LAK on r²SCAN geometries run on amorphous In-Ga-Zn oxide (In:Ga:Zn = 3:2:1), O atom (bonded to 1 In and 2 Ga; 3.09 Å from the defect) at an O vacancy holding one H (charge -1; as H on metal; the missing O was bonded to 1 In, 1 Ga and 1 Zn; nearest metals In at 1.7 Å, Ga at 1.8 Å, Ga at 2.7 Å, Ga at 3.1 Å and In at 3.7 Å) (remark: such values missed their lab check; a learned potential made the glass; metals trap two of the electrons, and in HSE06 such forms are almost never as stable as charge +1; includes a lasting rearrangement of the glass) finished: quadrupole coupling C_Q of ¹⁷O = 4.80 MHz
PBEsol run on cubic AlAs [No. 216], under (110)[1-10] shear, all other stress components relaxed finished: true shear stress (at 42% shear strain) = 5.41 GPa, true shear stress (at 45.5% shear strain) = 5.34 GPa
LDA run on bilayer of H-WSeTe (Te-W-Se from the bottom) on H-WSeTe (Se-W-Te from the bottom) midway between AbA BaB and AbA CbC stacking, sites labeled bottom to top, uppercase for anions and lowercase for cations (remark: not checked against measurements) finished: energy relative to AbA BaB stacking = 53.97 meV per unit cell, interlayer spacing between the facing atomic planes = 3.667 Å
r²SCAN+rVV10 run on isolated Hf adatom on Al(111) (remark: this method missed its lab check on barriers) finished: hopping diffusion barrier in the easiest direction = 0.111 eV
ωB97M-V/SMD//B3LYP-D4 run on Si-Si bond cleavage in Si(OH)3-SiF3 (a cluster model of silicon) by HF2⁻ in aqueous solution, 3 extra explicit H2O, [etchant] = 1 M, associative pathway (remark: this method missed its lab check) finished: Gibbs energy of the product complex relative to the separated reactants (25 °C) = -118.8 kJ/mol
rev-vdW-DF2 run on the reaction CH3C(CH3)NCCHN* → CH3C(CH2)NCCHN* + H* on Co/Si-terminated CoSi2(110) finished: C-H distance in the transition state (breaking bond) = 1.63 Å, magnitude of the transition state's imaginary frequency (rigid slab) = 641 cm-1, net Bader charge on the adsorbate in the transition state = -2.40 e, zero-point correction to the forward barrier = -0.14 eV
rev-vdW-DF2 run on SiH2I2* → SiH2I* + I* step on a CoSi(100) slab with Co/Si termination and 1.3 iPr-amd per nm² already adsorbed, 1.56 nm² cell, iPr-amd: N,N'-diisopropylacetamidinate (remark: this method missed its lab check on clean surfaces' barriers) finished: activation barrier from the adsorbed reactant = 0.61 eV, reverse activation barrier from the separately adsorbed products = 1.66 eV, energy of the transition state relative to the gas-phase reactant = -1.49 eV
r2SCAN run on amorphous InGaZnO_x (In/Ga/Zn molar ratio 1/4/1), Zn atom (bonded to 5 O; to 4 O without the defect; 2.94 Å from the defect) at interstitial H (charge +1; as a hydroxyl; nearest metals Zn at 2.4 Å, In at 2.7 Å, In at 2.8 Å, Zn at 2.9 Å and Ga at 3.2 Å) (remark: such values missed their lab check; a learned potential made the glass) finished: quadrupole coupling C_Q of ⁶⁷Zn = 33.4 MHz, field-gradient asymmetry η = 0.46